{"compound": "SiGe", "space_group": "F-43m", "system": "recoiling Si atom, bonded to 4 Ge, 144-atom cell at 0 K, kicked along [0.27 -0.77 1], 48° from pointing at a bonded neighbour, on a line that passes 1.0 Å from the Si atom 3.8 Å ahead, one trajectory after a recoil of 11.9 eV", "method": "r²SCAN molecular dynamics", "displacement of the primary knock-on atom from its lattice site at 416.84 fs [Å]": 4.54}
{"compound": "unimolecular gas-phase decomposition of GeF2(NH2) to GeF2 + NH2", "method": "ωB97M-V//ωB97X-D3(BJ)", "remark": "not checked against measurements", "bond dissociation energy at 0 K [eV]": 1.28}
{"compound": "a-In-Ga-Zn-O (In:Ga:Zn = 1:3:6) containing an O_i defect", "system": "at a site where it rests at charge 0 as a peroxide ion, with O bonded to Zn at 2.04 Å, In at 2.27 Å, Zn at 2.34 Å, and O bonded to Zn at 1.99 Å, Zn at 2.12 Å, Fermi level at the conduction band minimum, against ½O2", "method": "r²SCAN", "remark": "a learned potential made the glass; not checked against measurements, and a related check on crystals missed; a single hole may be bound too weakly; one site in one model", "E_form, charge state -1 [eV]": -0.11}
{"compound": "gas-phase dissociative electron attachment e⁻ + PH(NHMe)2 → P(NHMe)2 + H⁻", "method": "ωB97M-V//ωB97X-D3(BJ)", "remark": "not checked against measurements", "thermochemical onset at 0 K [eV]": 2.54}
{"compound": "rock-salt Al0.75Sc0.25N doped with 8.33 at.% Lu (cation basis)", "system": "zero external stress, random alloy modelled by one Al32Sc12Lu4N48 SQS", "method": "r²SCAN", "remark": "the same calculation in r2SCAN+rVV10 missed its lab check", "energy above the wurtzite phase [meV per formula unit]": 200.9}
{"compound": "gas-phase dissociative electron attachment e⁻ + α-terpinene → C9H13 (SMILES C[CH]C1=CC=C(C)CC1) + CH3⁻", "system": "parent molecule: 1-isopropyl-4-methyl-1,3-cyclohexadiene", "method": "PBE0-D3(BJ)//ωB97X-D3(BJ)", "remark": "not checked against measurements", "thermochemical onset at 0 K [eV]": 2.72}
{"compound": "Ru(0001), with a quarter layer of O in hcp hollows (2×2)", "system": "surface Ru atom (bonded to 9 Ru, and to N of the adsorbate; 1.2 Å below the adsorbate-free surface's top heavy atom) beside intact adsorbed N2, coverage 0.99 per nm²", "method": "RPBE ΔSCF on r²SCAN+rVV10 geometries", "Ru 3d5/2 core-electron binding energy (CEBE) from E_F on a scale anchored to one measured line [eV]": 279.78, "Ru 3d5/2 core-level shift with respect to the substrate line [eV]": -0.21}
{"compound": "pseudomorphic Ru on Rh(111)", "system": "3 monolayers", "method": "r²SCAN+rVV10", "remark": "the slab's magnetism may be an artefact", "workfunction [eV]": 5.13, "shortest distance between the first layer and substrate Rh atoms [Å]": 2.66, "first-layer Bader charge per atom [e]": 0.06, "absolute Hirshfeld spin moment per atom of the top layer [Bohr magnetons]": 0.00, "surface-layer d-band centre with respect to the Fermi level [eV]": -1.61}
{"compound": "interstitial-type O defect near the boundary of non-crystalline Al2O3 on non-crystalline InGa3Zn2O8", "system": "0.9 Å into the amorphous InGa3Zn2O8 from interface 2, bonded to 1 Al + 1 Ga + 1 O at charge +2, bonded to 1 Ga + 1 In + 1 Zn at charge -2", "method": "r²SCAN", "remark": "one site in one model; one charge is only metastable; the glass itself may hold the carrier; the same calculation in HSE06 missed its lab check", "E_t − E_v (+1/0), a-InGa3Zn2O8 [eV]": -0.06}
{"compound": "I atom loss from gaseous RhI3 to form RhI2", "method": "PBE0-D3(BJ)//ωB97X-D3(BJ)", "remark": "not checked against measurements; includes a large, rough spin-orbit shift; a ground state's spin is unsure", "bond dissociation energy at 0 K [eV]": 1.55}
{"compound": "the gas-phase dissociation SiFBrI⁺ → SiBrI + F⁺", "method": "ωB97M-V//ωB97X-D3(BJ)", "remark": "not checked against measurements", "ΔE_diss(0 K) [eV]": 14.32}
{"compound": "monoclinic HfO2", "space_group": "P21/c", "system": "F on O's site next to interstitial H, charge +1, spin 1/2, on the O site with 3 Hf at a mean 2.08 Å, about C1 symmetry, nucleus: H with 1 O at 0.98 Å and 1 Hf at 2.34 Å, part of the defect, 2.34 Å from the atom with the most spin", "method": "PBEsol on HSE06 geometries", "remark": "this charge is never the stable one", "¹H isotropic hyperfine coupling constant [MHz]": 6.04, "electron–nuclear dipolar coupling A_dip of ¹H (A∥ = A_iso + 2A_dip) [MHz]": 1.71, "net spin within the atom's Voronoi cell [electrons]": 0.011}
{"compound": "Al-doped polar orthorhombic HfO2 (Pca2₁) with Al on 6.25% of cation sites, compensating vacancies on 1.56% of O sites, and the dopants filling adjacent cation planes normal to b in turn", "system": "zero stress, Hf30Al2O63 supercell, single domain, axis 1 ∥ long axis, axis 3 ∥ P (fluorite reference)", "method": "r²SCAN", "remark": "not checked against measurements", "e33 piezoelectric coefficient [C m⁻²]": -1.58, "e31 piezoelectric coefficient [C m⁻²]": -2.47, "e32 piezoelectric coefficient [C m⁻²]": -1.49, "e15 piezoelectric coefficient [C m⁻²]": -0.39, "e24 piezoelectric coefficient [C m⁻²]": 0.62}
{"compound": "β-Si3N4 (0001) facet functionalized with NH2 at 6.0/nm² and NH at 6.0/nm²", "system": "N atom (in H4NSi; bonded to 2 H and Si; accepting an H bond from N) of the adsorbed product of the step N-SiH2I* + NH3 → N-SiH2(NH2)* + HI (earlier: SiH2I2 binds at N-H and loses I as HI), θ = 0.67 nm⁻²", "method": "PBEsol ΔSCF on r²SCAN+rVV10 geometries", "remark": "its lab check passed, but had no case like this; the product may have lower forms", "N 1s XPS peak position on a binding-energy scale zeroed at the adsorbate-free surface's vacuum level and calibrated with one measured line [eV]": 403.24, "N 1s core-level shift with respect to the substrate line [eV]": 2.69}
{"compound": "clean α-MoO3(010)", "system": "ligand transfer O* + Htfac → O-H* + tfac* (tfac = trifluoroacetylacetonate), which hands tfac to a top Mo atom (originally bonded to 6 O), 1.29 nm^2 surface supercell", "method": "r²SCAN+rVV10", "remark": "the slab may be too thin", "d(O–Mo) of the new bond in the product [Å]": 2.13, "d(H–O) of the new bond in the product [Å]": 0.97}
{"compound": "fluorine incorporated in place of oxygen in an amorphous oxide of In, Ga and Zn in the atomic ratio 2:1:1", "system": "on a threefold-coordinated O site with Ga (1.83, 1.84 Å) and Zn (2.03 Å) neighbors in the pristine host", "method": "HISS", "remark": "a learned potential made the glass; not checked against measurements; one site in one model; includes a lasting rearrangement of the glass", "charge-state transition level (+1/-1) under the CBM [eV]": -0.64}
{"compound": "the reaction CO2* → CO* + O* on Ir(111) precovered with 3.9 CH per nm²", "system": "1.03 nm² cell", "method": "rev-vdW-DF2", "remark": "not checked against measurements", "energy of reaction with all species adsorbed separately [eV]": -0.34}
{"compound": "a-In-Ga-Zn-O (In:Ga:Zn = 5:1:6) containing an H_i defect", "system": "site average", "method": "DD-PBE0", "remark": "a learned potential made the glass; not checked against measurements", "lowest single-hop oxygen-to-oxygen proton migration barrier, charge +1 [eV]": 0.62}
{"compound": "L12 Al3Sc(111) / about 5 Å of melt-quenched TiN / L12 Al3Sc(111) junction", "system": "lowest-energy of 3 small samples, listed bottom to top, close-packed rows parallel, both leads aligned", "method": "PBEsol + Landauer transport", "remark": "the same calculation in r2SCAN missed its lab check on sharp joins of pure metals; a learned potential made the glass; the film has reacted with the leads", "resistance–area product (RA) [fΩ m²]": 4.45, "electron reflection coefficient R (mean) [%]": 70.6, "specific Landauer conductance (per unit area) [×10¹⁵ S/m²]": 0.1589}
{"compound": "ThCr2Si2-type Co2ScSi2", "method": "r²SCAN + spin-orbit coupling", "remark": "not checked against measurements", "ballistic conductance per unit area across the (001) plane [×10¹⁵ S/m²]": 0.627, "ballistic conductance per unit area across the (100) plane [×10¹⁵ S/m²]": 0.457, "ballistic conductance per unit area across the (110) plane [×10¹⁵ S/m²]": 0.442, "ballistic conductance per unit area across the (101) plane [×10¹⁵ S/m²]": 0.483, "ballistic conductance per unit area across the (111) plane [×10¹⁵ S/m²]": 0.466, "orientation-averaged ballistic conductance per unit area [×10¹⁵ S/m²]": 0.518}
{"compound": "clean p(2×2)-reconstructed Si(100) surface with asymmetric dimers", "system": "band of the antisymmetric C-H stretch of CH3 bonded to Si (6 modes per cell) at the reacting site after the step SiMe3Cl → SiMe3* + Cl*, supercell cross-section 1.2 nm²", "method": "rev-vdW-DF2", "remark": "the product may have lower forms", "mean bond distance of the stretching bonds [Å]": 1.104}
{"compound": "elementary step cyclo[CH2CH2CH2CHCH]* → cyclo[CH2CH2CHCHCH]* + H* over Si-terminated MoSi2(112) (tetragonal phase)", "method": "harmonic transition-state theory on r²SCAN+rVV10//rev-vdW-DF2", "remark": "the same calculation in rev-vdW-DF2 missed its lab check on barriers", "log10 k_fwd (s⁻¹) at 200 °C": 4.8, "log10 k_fwd (s⁻¹) at 300 °C": 6.3, "log10 k_fwd (s⁻¹) at 400 °C": 7.5, "log₁₀ of the surface reaction probability per collision from the gas phase at 300 °C": 0.0}
{"compound": "Pd2Si", "space_group": "#189", "system": "(10-10) surface plane, outer planes as cut: Si/Pd/Pd2Si/Pd at depths of 0.0/0.4/1.9/3.4 Å", "method": "rev-vdW-DF2", "remark": "not checked against measurements", "surface energy γ (at mid-range chemical potentials) [J/m^2]": 1.94, "surface energy γ (Si-poor limit) [J/m^2]": 2.16, "surface energy γ (Si-rich limit) [J/m^2]": 1.72}
{"compound": "SiBr(a) → Br(a) + Si(a) on the TaSi2(10-12) surface terminated by Si", "method": "RPBE//rev-vdW-DF2", "remark": "not checked against measurements", "energy of reaction with all species adsorbed separately [eV]": -0.07}
{"compound": "gaseous GaMe2(OiPr)", "system": "name: isopropoxodimethylgallium", "method": "ωB97M-V//ωB97X-D3(BJ)", "O 2p AO contribution to the ionized MO (vertical ionization) [%]": 69, "C 2p AO contribution to the ionized MO (vertical ionization) [%]": 16, "H 1s AO contribution to the ionized MO (vertical ionization) [%]": 7, "Ga 4p AO contribution to the ionized MO (vertical ionization) [%]": 4, "hole-orbital RMS radius (vertical ionisation) [Å]": 1.4}
{"compound": "fluorinated (110)-oriented rutile SnO2 with surface F densities of 4.7 nm⁻² (terminal) and 4.7 nm⁻² (bridging)", "system": "surface Sn atom (bonded to 4 O and 2 F; 2.1 Å below the surface's top heavy atom; one of 6 alike)", "method": "r²SCAN+rVV10", "minimum Sn–O bond length [Å]": 2.02, "maximum bond distance r_max(Sn–O) [Å]": 2.03, "length of the Sn–F bond [Å]": 2.08}
{"compound": "4H-SiC(0001) with 1 ML of OH (one atop each surface Si)", "system": "reaction O-H* + Ru(tmm)(CO)3 → O-Ru(CO)3(tmm·H)* (Ru(tmm)(CO)3 = tricarbonyl(trimethylenemethane)ruthenium), simulation cell cross-section 0.98 nm²", "method": "HSE06-D3(BJ)//r²SCAN+rVV10", "remark": "r2SCAN+rVV10 missed its lab check on barriers; on the hexagonally stacked one of this polytype's two terraces", "activation barrier from the adsorbed state [eV]": 2.00, "transition-state level, with the zero of energy at the separated reactants [eV]": 1.50}
{"compound": "Bi2Ir", "space_group": "#14", "system": "relaxed using the r2SCAN functional, b the shortest axis and c the longest", "method": "LAK + Boltzmann transport with a constant relaxation time", "remark": "the same calculation in r2SCAN missed its lab check on Hall coefficients for a constant mean free path; without dispersion, so weakly bound layers or chains may lie too far apart; its Fermi surface is small, so slight doping could change this greatly; so anisotropic that a polycrystal's value can lie far from the mean", "orientationally averaged weak-field ordinary Hall coefficient at 295 K [×10⁻¹⁰ m³/C]": 9.72}
{"compound": "[MoO3(C6H4NO2)(OH)]²⁻(aq)", "system": "distorted octahedral, singlet, ligand bound by 1 carboxyl O and 1 ring N; ligand, in any protonation state: picolinate", "method": "ωB97M-V/SMD//B3LYP-D4 with no outer waters", "highest occupied molecular orbital (HOMO) energy [eV]": -9.488, "lowest unoccupied MO energy (orbital may be spatially diffuse) [eV]": 0.453, "solvation energy ΔE_solv in implicit solvent [kJ/mol]": -885.6, "dipole moment relative to the centre of mass [D]": 18.12}
{"compound": "2H-MoSe2 (space group P63/mmc) with Nb replacing 3.12% of the Mo atoms (5.0×10²⁰ cm⁻³)", "system": "layered crystal in bulk form, neutral dopant superlattice, r2SCAN+rVV10 cell parameters of the undoped host, SOC excluded", "method": "LAK on r²SCAN+rVV10 geometries", "remark": "not checked against measurements; the sampled k-points may miss some valleys", "distance of E_F below the VB edge [eV]": 0.216, "energy difference between the conduction band edge and the Fermi level (E_c − E_F) [eV]": 1.248}
{"compound": "AlSb", "space_group": "F-43m", "system": "antiphase boundary on (110), after sliding sideways from the ideal structure, under 3% tensile strain along the plane's normal, counting the work against that constant stress", "method": "LDA on r²SCAN geometries", "remark": "not checked against measurements", "planar fault energy [mJ/m²]": 394}
{"compound": "α-PbO2-type TiO2 with 1 Ga for Ti and 1 V for Ti in 8 formula units", "system": "lowest arrangement found, stress-free", "method": "LDA", "remark": "the same calculation in r2SCAN+rVV10 missed its lab check; these methods wrongly put other TiO2 phases below rutile; the α-PbO2-type cell's phonons weren't tested", "total energy referenced to the rutile polymorph [meV per formula unit]": -42.0}